First-principles data

PET-OMAD-S (machine-learned potential) gives ordered K0.25Li0.75I in #221 (remark: doubtful: the cell and its end members may not have kept one structure) an energy of mixing from KI and LiI in the Fm-3m structure of 95.28 meV/atom.